Calculated properties

Task: estimate the SOGGA result for HfRh6Au2 in Immm.
Answer: density of states within about 0.2 eV of the Fermi level 1.195 states/eV per atom